Computed values

* AuCu$_2$Ba$_4$ (space group P1, No. 1), Cm order: SevenNet-l3i5 (machine-learned potential) mean atomic volume 43.1 Å^3/atom
* Pt$_3$SnZrSe$_{10}$ (space group P3m1, No. 156), +0.8% biaxial strain in the (0001) plane: vdW-DF3-opt1 computed bandgap energy 0.00 eV
* SnTa$_2$Se$_4$ (space group Imm2, No. 44): MS2 (remark: doubtful: it includes the strain energy of another functional's geometry) ΔH$_f$ -0.69 eV per atom
* SnCdO$_2$ (space group Pmm2, No. 25), at 4 GPa: rVV10 computed bandgap energy 0.51 eV